Computed values

crystal, space group, theory, result
AgAlO2, Pna21, DFT-HSE06, formation energy from the elements -2.0 eV/atom
Ga2Sc3N5, #160, MACE-MPA-0 (machine-learned potential), elastic stiffness constant C44 23.30 GPa; Poisson's ratio (Voigt–Reuss–Hill average) 0.358; polycrystalline longitudinal elastic wave velocity vl 6.316 km/s; transverse elastic wave velocity in the polycrystal 2.969 km/s; θD^el 417.4 K